Computed values

r2SCAN+rVV10 run on Pd2P3S(100) surface [P2_1] finished: surface energy = 1.02 J/m²
r2SCAN run on VW3 [Pm-3n], (321) surface finished: surface energy = 3.52 J/m²
r2SCAN+rVV10 run on Sn3TeS5(10-10) surface [P31m] finished: surface energy = 0.50 J/m²
r2SCAN+U run on FeSn2SbO8(130) surface [Immm] (remark: may be polar) finished: surface energy = 1.52 J/m²
r2SCAN run on CaTiSiF2(11-20) surface [P3m1] finished: surface energy = 0.50 J/m²
r2SCAN run on Al2WO6(10-10) surface [P6/mcc] finished: surface energy = 0.70 J/m²
r2SCAN+D3 run on LiBe2NOF6(10-10) surface [P3_121] finished: surface energy = 0.30 J/m²
r2SCAN+rVV10 run on LiBeP(111) surface [F-43m] (remark: may be polar) finished: surface energy = 0.85 J/m²
r2SCAN run on Mg2CdGa2Sb2Se3 [Imm2], (100) surface finished: surface energy = 0.52 J/m²
r2SCAN run on BeB6C(22-1) surface [C2/m] finished: surface energy = 3.08 J/m²
r2SCAN+rVV10 run on In3GaN4 [Pmn21], (100) surface finished: surface energy = 1.79 J/m²
r2SCAN+rVV10 run on NbS2 [C2/m], (100) surface finished: surface energy = 0.20 J/m²